Simulation summary

a shorted capacitor of polar (Pca21) Hf0.5Zr0.5O2 (001) between W(110) electrodes, 8 cation planes thick, ordered alloy, bcc W strained to fit the film, abrupt single-domain model, polarization counted from cubic fluorite, with W in place of all the outermost cations and 1 O added for each outermost cation at its top interface, polarized away from the top interface | PBEsol on r2SCAN+rVV10 geometries (remark: not checked against measurements; the film became distorted at an interface) | top-interface CBO shift from the stoichiometric-interface value 0.60 eV